Computed values

With r2SCAN+rVV10, we obtain for a free-standing (112) slab of tetragonal (P42/nmc) ZrO2 with 8 cation layers (orientation given for a 3.6 × 3.6 × 5.2 Å bulk cell, each surface carrying 3 adsorbed H2O per 37 Å²) (remark: not checked against measurements; it may have no barrier to the lower form; only metastable) a surface relaxation of the metal-layer spacing d_1,2 compared with the bulk crystal (first layer outermost, mean of both surfaces) of -6.3 %, a surface relaxation of the metal-layer spacing d_2,3 compared with the bulk crystal (first layer outermost, mean of both surfaces) of 5.5 %, a surface relaxation of the metal-layer spacing d_3,4 compared with the bulk crystal (first layer outermost, mean of both surfaces) of -1.6 % and a surface relaxation of the metal-layer spacing d_4,5 compared with the bulk crystal (first layer outermost, mean of both surfaces) of 2.0 %.
With r2SCAN+rVV10, we obtain for a polar o-phase (Pca21) HfO2 (011) film with 8 layers of metal ions and vacuum on both sides (P along c, 1 F⁻ added to the P+ surface and 1 H⁺ to the P− surface per 37 Å²) (remark: not checked against measurements) a bulk-referenced out-of-plane strain between cation planes 1 and 2 (labeled from the face with positive bound polarization charge) of -21.8 %, a bulk-referenced out-of-plane strain between cation planes 2 and 3 (labeled from the face with positive bound polarization charge) of 10.6 %, a bulk-referenced out-of-plane strain between cation planes 3 and 4 (labeled from the face with positive bound polarization charge) of -3.1 %, a bulk-referenced out-of-plane strain between cation planes 4 and 5 (labeled from the face with positive bound polarization charge) of 2.4 %, a bulk-referenced out-of-plane strain between cation planes 5 and 6 (labeled from the face with positive bound polarization charge) of -2.2 % and a bulk-referenced out-of-plane strain between cation planes 6 and 7 (labeled from the face with positive bound polarization charge) of 4.7 %.
Calculations on a polar o-phase (Pca21) Hf0.5Zr0.5O2 (010) film with 6 layers of metal ions and vacuum on both sides ([001] polar axis, Hf and Zr on alternating atomic planes, NH3 adsorbed on both surfaces at 1 per 27 Å² each) with r2SCAN+rVV10 (remark: not checked against measurements) yield a surface relaxation of the metal-layer spacing d_1,2 compared with the bulk crystal (first layer outermost, mean of both surfaces) of -3.0 %, a surface relaxation of the metal-layer spacing d_2,3 compared with the bulk crystal (first layer outermost, mean of both surfaces) of 0.2 % and a surface relaxation of the metal-layer spacing d_3,4 compared with the bulk crystal (first layer outermost, mean of both surfaces) of -0.7 %.